Simulation summary

We ran LDA on InAlO₃ in R32 ((0001) in-plane biaxial strain of -4.5%) and found that its calculated E_g^dir is 3.149 eV.